Compound & Case & Theory & Remark & Mean effective coordination number of La & Mean bond length of La [Å] & Mean Bader charge of La [e] & Shortest distance from La to H [Å] & Mean change in the bond vectors far from the dopants [Å] \\
\hline
freestanding (010)-oriented HfO2 thin film 6 cation layers thick, cut from the ferroelectric orthorhombic Pca2_1 phase & polar axis c, 2×1 cell, bare, doped with 1 La for Hf and 1 interstitial H per 53 Å² cell, dopants in the middle layers & r²SCAN+rVV10 & not checked against measurements & 7.9 & 2.460 & 2.15 & 4.58 & 0.10 \\